First-principles data

A sheet of AgP2BiSe6 was studied in DFT-PBE (remark: doubtful), where its ionization potential (IP) equals 5.7 eV.
Within PET-MAD-S 1.6 (machine-learned potential), TiZrH2 (space group Pm, no. 6) (-0.75% (001) biaxial strain) is found to have a cell volume per atom of 11 Å^3/atom.